Ga3Ir4HfY2 [P-4m2, no. 115] | r2SCAN meta-GGA | formation energy: -0.85 eV per atom
RuTaB [Pmma, no. 51] | r2SCAN meta-GGA | interband ε2 (3 eV): 24 | interband ε2 (5 eV): 13
PuULi2F8 [I-4, no. 82] | r2SCAN+U | electrons per atom (filled shells, Pu 5f): 5.2 | band centre from the valence band top (filled shells, Pu 5f): -2.11 eV | electrons per atom (filled shells, F 2p): 5.6 | band centre from the valence band top (filled shells, F 2p): -6.90 eV
Rh2Mg2La [P4/mbm, no. 127] | r2SCAN meta-GGA | colour CIELAB (L*): 78 | colour CIELAB (a*): -1 | colour CIELAB (b*): -3 | colour CIELAB (C*): 3
Sc3IrAl3Ge2 [P-62m] | r2SCAN meta-GGA | plasma frequency: 2.77 eV | rms Fermi velocity: 4.33 ×10⁵ m/s | resistivity times mean free path: 28.9 ×10⁻¹⁶ Ω m² | lowest plasma frequency: 2.64 eV | highest plasma frequency: 3.03 eV | resistivity times mean free path along best axis: 21.0 ×10⁻¹⁶ Ω m²
Y2MgCo2 [P4/mbm] | r2SCAN meta-GGA | interband ε2 (0.5 eV): 54 | interband ε2 (0.75 eV): 50 | interband ε2 (1 eV): 41 | interband ε2 (1.25 eV): 40 | interband ε2 (1.5 eV): 27 | interband ε2 (2 eV): 20
GaTi3C [Pmmm, no. 47] | r2SCAN meta-GGA | field gradient Vzz (Ga): 8.36 ×10²¹ V/m² | field gradient's asymmetry (Ga): 0.04 | quadrupole coupling size (Ga): 34.6 MHz | highest NQR line (Ga): 17.3 MHz | field gradient Vzz (C): -0.62 ×10²¹ V/m² | field gradient's asymmetry (C): 0.60
In4MgCa [Immm, no. 71] | r2SCAN meta-GGA | colour CIELAB (L*): 87 | colour CIELAB (a*): 0.00 | colour CIELAB (b*): -3 | colour CIELAB (C*): 3
AuPd3Ti2 [P4mm, no. 99] | r2SCAN meta-GGA | nearest neighbours (Ti–Pd): 2.66 Å | nearest neighbours (Pd–Pd): 2.71 Å | nearest neighbours (Pd–Au): 2.75 Å
Hf8C5N3 [R-3m, no. 166] | r2SCAN meta-GGA | colour CIELAB (L*): 55 | colour CIELAB (a*): 8 | colour CIELAB (b*): -6 | colour CIELAB (C*): 10
RhCoFe6 [P4/mmm, no. 123] | r2SCAN meta-GGA | states at the Fermi level per eV per atom of its element (Fe 3d): 0.26 | states at the Fermi level per eV per atom of its element (Co 3d): 0.26 | states at the Fermi level per eV per atom of its element (Rh 4d): 0.23
VTi5C3 [Cmmm, no. 65] | r2SCAN meta-GGA | formation energy: -0.70 eV per atom